{"formula": "amorphous In-Ga mixed oxide with a molar In-to-Ga ratio of 2:1", "case": "In atom (bonded to 6 O and 1 H; to 6 O without the defect; 2.13 Å from the defect) at interstitial H (charge -1; as H on metal; nearest metals In at 1.8 Å, In at 2.0 Å, In at 2.1 Å, Ga at 3.2 Å and In at 3.5 Å)", "xc": "HSE06 on r2SCAN geometries", "remark": "such values missed their lab check, which had only other elements; a learned potential made the glass; usually not the lowest form at this charge", "¹¹⁵In quadrupolar coupling constant C_Q [MHz]": -235}
{"formula": "In2O3 (amorphous)", "case": "In atom (neighbours O at 2.10, 2.11, 2.14, 2.16 and 2.25 Å; nearest metal In at 3.23 Å; 2.61 Å from the defect) at interstitial H (charge +1; as a hydroxyl; nearest metals In at 2.6 Å, In at 2.7 Å, In at 2.7 Å, In at 2.9 Å and In at 2.9 Å)", "xc": "HSE06 on r2SCAN geometries", "remark": "such values missed their lab check, which had only other elements; a learned potential made the glass", "¹¹⁵In quadrupolar coupling constant C_Q [MHz]": -215, "electric field gradient asymmetry parameter": 0.79}
{"formula": "amorphous In-Zn mixed oxide with a molar In-to-Zn ratio of 2:1", "case": "In atom (bonded to 6 O; 3.62 Å from the defect) at interstitial H (charge -1; as H on metal; nearest metals In at 1.8 Å, In at 2.0 Å, Zn at 2.9 Å, Zn at 3.1 Å and In at 3.4 Å)", "xc": "r2SCAN meta-GGA", "remark": "such values missed their lab check, which had only other elements; a learned potential made the glass; usually not the lowest form at this charge", "¹¹⁵In quadrupolar coupling constant C_Q [MHz]": -192, "electric field gradient asymmetry parameter": 0.79}
{"formula": "amorphous In-Zn mixed oxide with a molar In-to-Zn ratio of 5:1", "case": "In atom (bonded to 5 O and 1 H; to 6 O without the defect; 2.27 Å from the defect) at interstitial H (charge -1; as H on metal; nearest metals In at 1.8 Å, In at 2.3 Å, In at 2.4 Å, In at 3.6 Å and In at 3.7 Å)", "xc": "LAK on r2SCAN geometries", "remark": "such values missed their lab check, which had only other elements; a learned potential made the glass; usually not the lowest form at this charge; includes a lasting rearrangement of the glass; the sign means little, as η is near 1", "¹¹⁵In quadrupolar coupling constant C_Q [MHz]": -153}